Within DFT (r2SCAN), Ni5RuRh4 (C2/m) is found to have a plasma frequency ω_p of 4.43 eV, an rms band velocity at the Fermi level of 3.08 ×10⁵ m/s, an electrical resistivity times electron MFP of 8.67 ×10⁻¹⁶ Ω m², a minimum plasma frequency of 3.86 eV, an ω_p,max of 4.87 eV and a best-axis ρλ of 7.41 ×10⁻¹⁶ Ω m².
Ca2CoIr3Ge4 (P-4m2) was studied in DFT (r2SCAN), where its bandgap calculated with spin–orbit coupling (SOC) equals 0.00 eV.
Within r²SCAN+U, Co2Mn3Cr(PO4)6 (P1) is found to have a mean atomic volume of 12 Å³ per atom.
Experimentally, HfTiO4 (orthorhombic, Pbcn) has an optical gap of 3.42 eV (nanostructure, nanocrystalline sputtered film, allowed indirect transition, optical transmission). HfTiO4 (I41md) was studied in hybrid DFT (HSE06), where its computed band gap equals 4.0 eV.